Formula & Case & Method & Remark & Log10 of the desorption rate constant in s⁻¹ (200 °C) & Log10 of the desorption rate constant in s⁻¹ (300 °C) & Log10 of the desorption rate constant in s⁻¹ (400 °C) \\
\hline
Zn(C$_{2}$H$_{5}$)$_{2}$_ads on molybdenum (110) & - & detailed balance with unit sticking on rev-vdW-DF2 & this method missed its lab check on binding energies; some starts fell apart, so it may be short-lived & -1.0 & 2.0 & 4.2 \\
CH$_{2}$CHCHCO_ads on rhodium (111) & - & detailed balance with unit sticking on RPBE//rev-vdW-DF2 & the same calculation in rev-vdW-DF2 missed its lab check on binding energies & 4.7 & 7.2 & 9.0 \\
Zn(C$_{2}$H$_{5}$)(hfac) on Ru(0001) & hfac: hexafluoroacetylacetonate & detailed balance with unit sticking on rev-vdW-DF2 & this method missed its lab check on binding energies & -11.6 & -6.1 & -2.3 \\
NO adsorbed on Mo/Si-terminated tetragonal MoSi2(110) & - & detailed balance with unit sticking on r2SCAN+rVV10//rev-vdW-DF2 & the same calculation in rev-vdW-DF2 missed its lab check on binding energies; some starts fell apart, so it may be short-lived & -17.0 & -11.1 & -6.9 \\
CH3CHCH2 adsorbed on Si-terminated C54-TiSi2(111) & - & detailed balance with unit sticking on rev-vdW-DF2 & this method missed its lab check on binding energies & 10.5 & 11.8 & 12.7 \\